{"formula": "ordered SrAg2Te0.5S1.5", "sg": "#38", "xc": "BEEF-vdW", "remark": "doubtful: the cell and its end members may not have kept one structure", "alloy formation enthalpy from the I4/mmm parent compounds SrAg2Te2 and SrAg2S2 [meV atom⁻¹]": 21.09}
{"formula": "SrAg2TeS", "sg": "Cmcm", "xc": "PET-MAD-S 1.6+D3(BJ) (machine-learned potential)", "remark": "doubtful: the cell and its end members may not have kept one structure", "alloy formation enthalpy from the I4/mmm parent compounds SrAg2Te2 and SrAg2S2 [meV atom⁻¹]": 25.50}
{"formula": "ordered SrAg2Te1.5S0.5", "sg": "#38", "xc": "HSE06", "remark": "doubtful: the cell and its end members may not have kept one structure", "alloy formation enthalpy from the I4/mmm parent compounds SrAg2Te2 and SrAg2S2 [meV atom⁻¹]": 23.45}